Calculated properties

| Compound | Space group | Method | Remark | Formation energy [eV/atom] |
|---|---|---|---|---|
| Ge3 Hf3 N8 | Pm | GGA-PBEsol | doubtful | -0.77 |
| Co1 Ge2 Ir1 | P21 | SCAN | doubtful: it includes the strain energy of another functional's geometry | -0.16 |
| As2 Co1 Mn1 Na2 | P-4m2 | GGA-PBE | doubtful: it includes the strain energy of another functional's geometry | -0.33 |
| Hf1 S8 Sn2 Zr1 | C2/m | r2SCAN+rVV10 | doubtful: it includes the strain energy of another functional's geometry | -1.17 |